formula, method, remark, segregation energy relative to the most stable site in bulk Ru (negative = favourable) [eV]
boundary diffusion of W in hcp Ru along the (101̄2)[12̄10] symmetric tilt boundary, DFT-r2SCAN, this method missed its lab check, -0.20